Cs3Ag2AcF9 (P-3m1) by r²SCAN => plasma frequency ωp 0.54 eV, Fermi-surface rms average of vF 1.02 ×10⁵ m/s, bulk resistivity × electron mean free path 195 ×10⁻¹⁶ Ω m², lowest Drude plasma frequency 0.38 eV, largest intraband plasma frequency 0.60 eV, best-axis ρλ 167 ×10⁻¹⁶ Ω m²
KV4O8 (C2/m) by r2SCAN+U => rigidity modulus 56.2 GPa, E 149 GPa, lateral contraction ratio ν 0.33, density 4.22 g/cm^3, K 144 GPa, AU 1.6
Sr2AuZn (Amm2) by r²SCAN => Sr 4d partial density of states at the Fermi level per eV per Sr atom 0.70, Au 5d partial density of states at the Fermi level per eV per Au atom 0.043, Zn 3d partial density of states at the Fermi level per eV per Zn atom 0.005
AuTeSe (P2/c) by r2SCAN+rVV10 => L* 84, a* -2, b* value 9, C* (CIELAB color) 9